TbRuGa3 in Pm-3m | DFT-r2SCAN | L* 78 | CIELAB a* (+ red, − green) -2 | color parameter b* 3 | chroma (C*_ab) 4
Sc2NiAs2 in P63mc | DFT-r2SCAN | L* 72 | CIELAB a* (+ red, − green) -1 | color parameter b* 2 | chroma (C*_ab) 3
Sr5Ge5Si2 in C2/m, No. 12 | DFT-r2SCAN | L* 69 | CIELAB a* (+ red, − green) -1 | color parameter b* -4 | chroma (C*_ab) 4
LaTeS in P4/nmm, No. 129 | r2SCAN+rVV10 | L* 68 | CIELAB a* (+ red, − green) 5 | color parameter b* 26 | chroma (C*_ab) 26
Zr4ZnGa3 in Pmm2 | DFT-r2SCAN | L* 68 | CIELAB a* (+ red, − green) 6 | color parameter b* -3 | chroma (C*_ab) 7
NdSb in Fm-3m, No. 225 | r2SCAN+rVV10 | L* 68 | CIELAB a* (+ red, − green) 0.00 | color parameter b* 0.00 | chroma (C*_ab) 1
Cu3Au-type Pt3Zn | DFT-r2SCAN | L* 86 | CIELAB a* (+ red, − green) -6 | color parameter b* 4 | chroma (C*_ab) 7
Ti2V2Zn in I4/mmm | DFT-r2SCAN | L* 77 | CIELAB a* (+ red, − green) -1 | color parameter b* 0.00 | chroma (C*_ab) 1
Rh4IrPt3 in C2/m, No. 12 | DFT-r2SCAN | L* 91 | CIELAB a* (+ red, − green) 0.00 | color parameter b* 2 | chroma (C*_ab) 2
NiRhPtSn in F-43m | DFT-r2SCAN | L* 76 | CIELAB a* (+ red, − green) -5 | color parameter b* 3 | chroma (C*_ab) 6
La2GaGe3 in Pmm2, No. 25 | DFT-r2SCAN | L* 79 | CIELAB a* (+ red, − green) 1 | color parameter b* 9 | chroma (C*_ab) 9
YTiAs2 in R-3m, No. 166 | DFT-r2SCAN | L* 71 | CIELAB a* (+ red, − green) -2 | color parameter b* -2 | chroma (C*_ab) 3
BiIn4SnSe8 in R3m | r2SCAN+rVV10 | L* 61 | CIELAB a* (+ red, − green) -2 | color parameter b* -8 | chroma (C*_ab) 8
MgTiCu4Zn2 in P4/mmm, No. 123 | DFT-r2SCAN | L* 74 | CIELAB a* (+ red, − green) 4 | color parameter b* -5 | chroma (C*_ab) 7
Sn3Sb2As in I4/mmm, No. 139 | r2SCAN+rVV10 | L* 92 | CIELAB a* (+ red, − green) 0.00 | color parameter b* -1 | chroma (C*_ab) 1
YMg11 in I41/amd, No. 141 | DFT-r2SCAN | L* 92 | CIELAB a* (+ red, − green) 0.00 | color parameter b* 0.00 | chroma (C*_ab) 0.00
WRhPt in I4mm, No. 107 | DFT-r2SCAN | L* 85 | CIELAB a* (+ red, − green) 3 | color parameter b* 2 | chroma (C*_ab) 3
W5Cr in Cmmm, No. 65 | DFT-r2SCAN | L* 79 | CIELAB a* (+ red, − green) 0.00 | color parameter b* -1 | chroma (C*_ab) 1
BaMg5Al2 in Immm, No. 71 | DFT-r2SCAN | L* 86 | CIELAB a* (+ red, − green) -2 | color parameter b* -1 | chroma (C*_ab) 2
Y2Ir2Si in C2/c, No. 15 | DFT-r2SCAN | L* 72 | CIELAB a* (+ red, − green) 6 | color parameter b* 1 | chroma (C*_ab) 6
Bi3Te2S in P-3m1, No. 164 | r2SCAN+rVV10 | L* 81 | CIELAB a* (+ red, − green) -2 | color parameter b* -6 | chroma (C*_ab) 6
La3Rh4Al7 in C2/m, No. 12 | DFT-r2SCAN | L* 81 | CIELAB a* (+ red, − green) 1 | color parameter b* 5 | chroma (C*_ab) 5
HoB6 in Pm-3m, No. 221 | DFT-r2SCAN | L* 43 | CIELAB a* (+ red, − green) 4 | color parameter b* -24 | chroma (C*_ab) 24
Ti2N2S in P63/mmc, No. 194 | DFT-r2SCAN | L* 71 | CIELAB a* (+ red, − green) 0.00 | color parameter b* -1 | chroma (C*_ab) 1